Simulation summary

At the PBEsol level, substitutional Cl on the F site in Tl2GeF6 [#225] (1 in 24) shows a substitution energy E_sub of 2.04 eV.
According to r2SCAN+rVV10, VSnS3Se [#46] has a density of electronic states g(E) within roughly 0.4 eV on either side of the Fermi level of 0.459 states/eV per atom, a near-EF spin polarization of 66.85 % and a max. atomic spin moment ms of 1.258 Bohr magnetons.
At the r²SCAN level, a (100) slab of GdAlO3 perovskite (8.0 Å film) shows an E_surf of 1.66 J m⁻².
In experiments on undoped BP (phase not stated), the band gap is 2.1 eV (indirect, approximate). At the PBEsol level, substitutional Cl on the P site in wurtzite BP (1 in 36) shows a computed largest energy gap near the Fermi level of 0.237 eV and a computed E_gap (HOMO-LUMO) of 0.000 eV.
At the PBEsol level, substitutional S on the Te site in ZrTe [#187] (1 in 18) shows a density of electronic states g(E) within roughly 0.4 eV on either side of the Fermi level of 0.255 states/eV per atom.
According to HSE06, BaMg2FeH8 [P-3m1] has an a-axis length of 4.526 Å and a lattice parameter c of 6.878 Å.
According to HSE06, a (100) slab of BaGaAlTe4 [#125] (16.8 Å film) has an E_surf of 0.18 J m⁻².
At the r²SCAN level, substitutional Os on the Ru site in FeSi-type RuSi [#198] (1 in 16) shows an a-axis length of 4.709 Å, an average distance from the dopant site to its 13 nearest neighbors of 2.700 Å and a relative change in mean atomic volume of 0.208 %.
At the r2SCAN+D3(BJ) level, Sn3TiTe8 [R-3m] shows a density of electronic states g(E) within roughly 0.4 eV on either side of the Fermi level of 0.562 states/eV per atom.
At the PET-OMat-S (machine-learned potential) level, a neutral vacancy on the Se sublattice (site 1 of 5) in In4Ga4S3Se5 [#156] (48-atom cell, from the pure elements) (remark: doubtful: it includes the strain energy of another functional's geometry) shows a ΔEf of 1.30 eV.
According to LDA, a (111) slab of VRh3 [#221] (4.3 Å film) has a work function of 5.11 eV.
According to r²SCAN, a neutral Nb vacancy (next to 13 Nb and 1 V) in Nb7V [I4/mmm] (32-atom cell, V-rich) has a ΔEf of 2.79 eV.